transition-state theory on optB88-vdW//r2SCAN+rVV10 run on clean (110) surface of molybdenum, reaction MoCp2H2 → C10H11Mo* + H* (by C-H scission; MoCp2H2 = bis(cyclopentadienyl)dihydridomolybdenum), cell footprint 1.12 nm², gas pressure set to 10 Pa (remark: r2SCAN+rVV10 missed its lab check on sticking probabilities; the adsorbed molecule has a nearly broken bond; with estimated vibrations) finished: lg(k/s⁻¹) for the reaction starting from the adsorbed state, 250 °C = 9.4
PBE0-D3(BJ)//ωB97X-D3(BJ) run on gaseous InMe3(NHMe2), name: (dimethylamine)trimethylindium (remark: not checked against measurements; the ion is at best metastable; a dipole-bound anion wouldn't show in this basis) finished: adiabatic EA (anion relaxes to weakly associated fragments) = -0.27 eV
rev-vdW-DF2 run on NH2/H-terminated Si(100)-(2×1) (one of each per dimer, all NH2 on the same side of the dimer row), band of the antisymmetric N-H stretch of NH2 bonded to Si (4 modes per cell), 1.2 nm² surface cell finished: harmonic band position averaged over modes with intensities as weights = 3455 cm⁻¹
B2GP-PLYP-D3(BJ)//ωB97X-D3(BJ) run on gaseous Zn(CF3)2, name: bis(trifluoromethyl)zinc (remark: not checked against measurements) finished: IP_ad = 10.36 eV, electron affinity (adiabatic) = 1.00 eV, vertical detachment energy of the anion = 2.20 eV
harmonic transition-state theory on rev-vdW-DF2 run on reaction W(N(CH3)2)* → W(CH3NCH2)* + H* on W(110) (remark: this method missed its lab check on barriers) finished: log10(k1/s⁻¹), forward step, T = 200 °C = 7.2, log10(k1/s⁻¹), forward step, T = 300 °C = 8.3, log10(k1/s⁻¹), forward step, T = 400 °C = 9.0, log₁₀(k_−1/s⁻¹), reverse step, per site with θ = 1 for each reacting adsorbate, T = 300 °C = 1.0
LDA on r2SCAN+rVV10 geometries run on freestanding Hf0.5Zr0.5O2 membrane with (100) faces and 6 cation layers, derived from the polar oIII polymorph (Pca2_1), polar axis c, Hf and Zr in alternate planes, 1×2 cell, bare, doped with 2 Gd for Hf and 1 O vacancy per 51 Å² cell, dopants in the middle layers (remark: not checked against measurements; the doped film is only metastable) finished: solution energy E_sol referenced to C-type Gd2O3 and monoclinic HfO2 = 0.454 eV per Gd
PBEsol on r2SCAN+rVV10 geometries run on unsupported 5-cation-layer ZrO2 (101) slab cleaved from the tetragonal P42/nmc phase, Miller indices referred to a 3.6 × 3.6 × 5.2 Å cell, 3 NH3 adsorbed per 45 Å² surface cell on each side (remark: not checked against measurements; it may have no barrier to the lower form; sensitive to the arrangement of H; only metastable) finished: magnitude of the vacuum potential step across the slab = 0.00 eV
r2SCAN+rVV10 run on clean α-Al2O3(0001), ligand transfer O* + Hhfac → O-H* + hfac*, which hands hfac to a top Al atom (originally bonded to 3 O), 1.37 nm² supercell (remark: the saddle covers only a later part of the step; the saddle may be that of another motion) finished: O-Al separation at the saddle point (bond formed in the reaction) = 2.13 angstrom, H-O separation at the saddle point (bond formed in the reaction) = 0.99 angstrom, r(H-O) at the TS, bond broken = 1.68 angstrom, lower bound on ν‡, the imaginary frequency at the saddle point = 99 cm⁻¹
r2SCAN+rVV10 run on OH-terminated disordered RuO2 layer on Ru(0001) at 3.8 OH/nm², modelling native ruthenium oxide, reaction Ru(tmm)(CO)3 → Ru(tmm)(CO)2* + CO (Ru(tmm)(CO)3 = tricarbonyl(trimethylenemethane)ruthenium) at a full inhibitor layer of aniline (bound by aniline + OH* → C6H6N* + H2O; 3.8 per nm²), less one molecule per cell,, surface cell area 1.57 nm² (remark: not checked against measurements; one patch of a glass that a learned potential made) finished: reaction energy to the fully separated products, referenced to the separated reactants = 0.48 eV
DFT (r2SCAN) run on disilicon dinitride oxide (Si2N2O) in Cmc21, orthorhombic, Si vacancy defect (VSi), net magnetization 1 μB (q = -1), 0 μB (q = -2), metastable geometry for q = -1 (remark: one charge is never the lowest (negative U); this method missed its lab check) finished: transition level ε(-2/-1) measured from the VBM = 1.60 eV, transition level ε(-2/-1) measured down from the CBM = 4.03 eV
B2GP-PLYP-D3(BJ)//ωB97X-D3(BJ) run on the gas-phase ion-pair formation e⁻ + W(C6H6)2 → W(C6H6)⁻ + C6H6⁺ + e⁻ (remark: not checked against measurements; a ground state's spin is unsure) finished: 0 K thermochemical limit for the reaction = 12.61 eV
DFT (r2SCAN) run on Ru in P63/mmc, in shear on (10-10) along [-12-10], other stresses relaxed (remark: past the first instability in r2SCAN) finished: bond length d of the most stretched Ru–Ru pair at a shear strain of 14% = 2.922 angstrom, bond length d of the most stretched Ru–Ru pair at a shear strain of 17.5% = 2.994 angstrom, bond length d of the most stretched Ru–Ru pair at a shear strain of 19.2% = 3.032 angstrom, bond length d of the most stretched Ru–Ru pair at a shear strain of 21% = 3.072 angstrom
ωB97X-D3(BJ) run on homogeneous gas reaction in which Ru(CO)3 oxidatively adds CH3OH to afford RuH(CH3O)(CO)3 finished: q_Hirshfeld(Ru) in the first reactant = 0.20 e, d(O–H) of the reacting bond in the second reactant = 0.96 angstrom, Mayer bond order (MBO) of the reactive O–H bond in the second reactant = 0.98, oxygen partial charge in reactant 2 (Hirshfeld scheme) = -0.26 e
r2SCAN-D4//ωB97X-D3(BJ) run on gas-phase dissociative ionization e⁻ + TiCl3(OPh) → TiCl2(OPh)⁺ + Cl + 2 e⁻ (remark: not checked against measurements; a ground state's spin is unsure) finished: 0 K thermochemical limit for the reaction = 11.95 eV
hybrid DFT (HSE06) run on Te-substitutional Cr in freestanding ML 2H-MoTe2 (remark: a hybrid suits the metal reservoir poorly; not checked against measurements) finished: formation energy when neutral (from bcc Cr and solid Te) = 2.77 eV
r2SCAN ΔSCF on r2SCAN+rVV10 geometries run on HfO2(-111) (monoclinic, clean surface), C atom (bonded to 3 H and C; 2.2 Å above the adsorbate-free surface's top heavy atom; one of 2 alike) of intact adsorbed GaEt3, surface coverage 0.76 nm⁻² (remark: its lab check passed, but had no case like this) finished: C 1s XPS binding energy referred to the vacuum level of the surface before adsorption and calibrated to a single measured peak = 289.28 eV
PBE0-D3(BJ)/SMD//B3LYP-D4 run on the aqueous oxidation of the Si-C bond of Si(OH)3-CH3 (a cluster model of a low-k organosilicate) by peracetic acid, 3 further explicit waters, etchant at 1 mol/L, multistep oxidation (remark: this method missed its lab check) finished: overall free-energy barrier ΔG‡ (25 °C, largest climb from the reactants or any earlier minimum) = 136.6 kJ/mol, lg(k/s⁻¹) per bond from Eyring theory at 25 °C and c(etchant) = 1 mol/L = -11.1
ωB97M-V//PBE0-D3(BJ) run on gas-phase reaction BHCl2 → BHCl + Cl (remark: not checked against measurements) finished: heat of reaction, ΔH, at 298 K = 517.1 kJ/mol
rev-vdW-DF2 run on N2H4 on Cu(111) finished: ΔE_ZPE upon adsorption = 0.06 eV, Bader net charge Q_ads = 0.11 e, ΔWF on adsorption, 0.9 nm² per adsorbate = -0.51 eV, harmonic ν_max of the adsorbate = 3398 cm⁻¹
ωB97M-V/SMD//B3LYP-D4 run on the aqueous cleavage of the Si-N bond of Si(CH3)3-NHSiH3 (a cluster model of SiCN) by HF2⁻, 3 further explicit waters, etchant at 1 mol/L, associative path (remark: this method missed its lab check; in ωB97M-V/SMD it lies below a neighboring minimum, so is no barrier from that side) finished: free energy of the second transition state (Si–N bond breaking) relative to the isolated reactants at 25 °C = 41.8 kJ/mol
harmonic transition-state theory on RPBE//rev-vdW-DF2 run on formation of CH3C(CH3)CH3* and H* from CH3CH(CH3)CH3* on the Mo/N-terminated β-Mo2N(001) slab finished: log₁₀(k_−1/s⁻¹), reverse step, per site with θ = 1 for each reacting adsorbate, T = 300 °C = 6.3, log10 of the fraction of gas-phase collisions with the surface that lead to reaction at 300 °C = -15.6
r2SCAN + SOC + Boltzmann transport with a constant mean free path run on Ag2Te2O7 in Imma, orthorhombic, geometry optimized at the r²SCAN level, axis convention a < c < b (remark: not checked against measurements; its Fermi surface is small, so slight doping could change this greatly; it has a gap, or nearly one, in some functional, so may be no metal) finished: transverse orbital magnetoresistance Δρ/ρ at Bλ = 100 T nm (averaged over three axes) = 1.6 %, transverse orbital magnetoresistance Δρ/ρ at Bλ = 1000 T nm (averaged over three axes) = 65 %, orbital LMR at B × MFP = 100 T nm (mean of three axes) = 0.32 %, orbital LMR at B × MFP = 1000 T nm (mean of three axes) = 3.4 %
HSE06//r2SCAN+rVV10 run on restructured amorphous InGaZnO4 bearing OH groups, of which 6.9 per nm² have been replaced with bromine, removal of one surface atom as ZnBr2(g), 1.16 nm² supercell (remark: not checked against measurements; a rebuilt layer, which a real surface needn't reach; an upper bound; one patch of a glass that a learned potential made) finished: E_rem, lowest value among the sites found, any ligands sourced from the surface = 1.54 eV
r2SCAN-D4//ωB97X-D3(BJ) run on gas-phase dissociative electron attachment e⁻ + tBu-amd → (CH3)3CNCNC(CH3)3⁻ (as loosely held pieces) + CH3, parent molecule: the neutral radical of the N,N'-di-tert-butylacetamidinato ligand (remark: not checked against measurements) finished: 0 K thermochemical limit for the reaction = 0.63 eV